Computed values

Q: What does TASK give for an interstitial H defect in the near-interface region of model 2 of the SiO2/Si(001) stack (7.0 Å on the Si side of interface 2, coordinated by 2 Si at charge +1 and by 1 Si at charge -1) (remark: one site in one model; shallow levels aren't counted; its depth differs with its charge)?
A: The ground-state charge state in the p-type limit (EF at the Si VBM) is 1 e and the charge state of lowest formation energy at the Si conduction band minimum is -1 e.

Q: What does TASK give for a vacant O site with H introduced at the defect near the boundary between Si4O5N2 and (001)-oriented Si (1.5 Å deep in a-Si4O5N2, measured from interface 1) (remark: one site in one model; shallow levels aren't counted; the passivant doesn't stay bonded at the defect)?
A: The ground-state charge state in the p-type limit (EF at the Si VBM) is 1 e and the charge state of lowest formation energy at the Si conduction band minimum is -1 e.